Compound; Space group; Theory; low-frequency dielectric constant
MgMnSi2O6; C2/c; r2SCAN+U and HSE06; 7.3